rev-vdW-DF2 predicts that Hf(NH3)Cl4(ads) → Hf(NH3)Cl3(ads) + Cl(ads) on HfN(100) with mixed Hf/N termination has a dTS(Hf-Cl), breaking bond of 3.49 angstrom, a magnitude of the TS imaginary frequency with the slab atoms held fixed of 74 1/cm, a net Bader charge on the adsorbate in the activated complex of -1.11 e and a ZPVE correction to the forward barrier height of -0.02 eV.